Simulation summary

Within HSE06, cubic MgFeCr4O8 (F-43m, #216) is found to have a calculated minimum direct band gap of 2.85 eV, a calculated density of 4.75 g/cm³ and a ΔE vs. competing phases of 1 meV per atom.

Within HSE06, monoclinic ZnBe2Te3 (Cc, #9) is found to have a calculated minimum direct band gap of 3.11 eV.